DFT results

formula; symmetry; system; method; remark; ΔE_sub [eV]
ordered Ga₀.₇₅Al₀.₂₅N; Pm, No. 6; lead incorporated on the aluminum sublattice, site fraction 1/4; DFT (PBE); doubtful: it includes the strain energy of another functional's geometry; 5.60
ordered BiSbSe₀.₅S₀.₅Te₂; -; lead incorporated on the antimony sublattice (site 2 of 2) in a sheet, site fraction 1/4; MACE-MPA-0 (machine-learned potential); -; -0.29
Sc7Cl10; C2/m; P substituting for Cl (site 2 of 5), 1 in 20; r2SCAN meta-GGA; doubtful: it includes the strain energy of another functional's geometry; 2.74
Ti₂InN₃; P-3m1, No. 164; oxygen incorporated on the nitrogen sublattice (next to 3 In and 3 Ti), site fraction 1/12; DFT (PBEsol); -; -2.16
Cr3Si; Pm-3n; Al substituting for Si, 1 in 8; DFT (PBE); doubtful: it includes the strain energy of another functional's geometry; 1.02
Te₂Se; C2, No. 5; bismuth incorporated on the selenium sublattice, site fraction 1/8; DFT (PBE); doubtful: it includes the strain energy of another functional's geometry; 0.16
ordered Si₂.₅Ge₁.₅C; C2, No. 5; phosphorus incorporated on the germanium sublattice (site 1 of 2), site fraction 1/9; RPBE; doubtful: it includes the strain energy of another functional's geometry; 0.63
ordered Sn₀.₂₅Ge₀.₆₂₅Si₀.₁₂₅; P3m1, No. 156; indium incorporated on the tin sublattice (next to 3 Ge and 1 Si), site fraction 1/8; PET-OMat-S (machine-learned potential); -; 0.36
ordered Mg₀.₅Zn₀.₅Al₂O₄; P1, No. 1; tin incorporated on the aluminum sublattice (site 4 of 4), site fraction 1/8; PET-OMat-S (machine-learned potential); -; 4.63
NaMgBO₃; C2/c, No. 15; lithium incorporated on the sodium sublattice, site fraction 1/6; DFT-LDA; doubtful: it includes the strain energy of another functional's geometry; -0.05
hcp Hf; -; substitutional tantalum, site fraction 1/36; PET-OMAD-S (machine-learned potential); -; 0.46
ordered Cd₀.₅Zn₀.₅S₀.₇₅Se₀.₂₅; P3m1, No. 156; bromine incorporated on the sulfur sublattice (site 2 of 3), site fraction 1/12; MACE-MPA-0 (machine-learned potential); -; 0.30